Computed values

Q: What does transition-state theory on r2SCAN+rVV10 (no better than guessing on published processes) give for the initial uptake of TiI4 with no inhibitor on adsorbate-free Cu(111) against model SiOCH (methylated a-SiO₂, 2.8 Si-bound CH₃ and 1.4 OH per square nanometre) (precursor at 10 Pa) (remark: this method missed its lab check on sticking probabilities; first steps on ideal surfaces, not a film's selectivity; one patch of a glass that a learned potential made; the slab may have a lower form; this approach missed its lab check on selectivity; uptake on Cu(111) may be too high)?
A: The log10(R_Cu(111)/R_SiOCH) for uptake at 250 °C is 3.6, the log10(R_Cu(111)/R_SiOCH) for uptake at 400 °C is 3.9 and the log10(R_Cu(111)/R_SiOCH) for uptake at 550 °C is 4.0.